First-principles data

With r2SCAN+rVV10 shifted to the HSE06 gap, we obtain for C13H14Br2 [P-1] a direct optical absorption onset E_onset at 1 μm⁻¹ of 5.41 eV, a calculated E_onset − Eg of 0.13 eV, a direct optical absorption onset E_onset at 10 μm⁻¹ of 6.20 eV, an absorption coefficient at 589 nm from direct transitions of 0.00 per μm and an ideal solar cell efficiency for a 0.5 μm thick absorber with direct absorption only of 0.0 %.

With r2SCAN meta-GGA, we obtain for Sr3MgRe2N6 (strontium magnesium rhenium nitride) [P-3m1] an enthalpy of formation of -0.88 eV atom⁻¹.

Calculations on the Sr-Au-Ga-Bi compound Sr2Au4Ga3Bi [P-4m2] with r2SCAN meta-GGA yield a color coordinate L* of 82, a color coordinate a* of -1, a b* (CIELAB color) of 8 and a C* (CIELAB color) of 8.

Calculations on RbAgSeCl6 [P312] with r2SCAN+rVV10 yield a hole effective mass in the ab plane of 11 mₑ and a hole effective mass along the c axis of 30 mₑ.